Simulation summary

With DFT-HSE06, we obtain for the Be(B)–Be(B) center in h-BN in P6_3/mmc, No. 194 (at the measured lattice, charge 0, spin 1, about C1 symmetry, nucleus: B with 3 N at 1.44 to 1.46 Å, 3.97 Å from the atom with the most spin) (remark: in a test radical the isotropic part was over 25% off the all-electron value) an A(¹¹B) principal value (smallest in magnitude) of -6.67 MHz, a middle ¹¹B hyperfine tensor eigenvalue (ordered by magnitude) of -11.0 MHz, a principal ¹¹B hyperfine coupling constant with the largest absolute value of -12.2 MHz and a core-polarization contribution to the ¹¹B isotropic hyperfine coupling constant of 1.19 MHz.